Simulation summary

## clean copper (111) surface, tricarbonyl(trimethylenemethane)ruthenium adsorbed on a full inhibitor layer of HCOOH (bound by HCOOH → CHO2* + ½ H2; 6.7 per nm²), less one molecule per cell,, in-plane cell area 1.48 nm²
r2SCAN+rVV10 results
shortest distance from the molecule's H to the surface's Cu: 2.80 Å
height of the precursor's Ru above the undisturbed layer's top heavy atom: 2.8 Å
net Bader charge of the adsorbed molecule: 0.00 e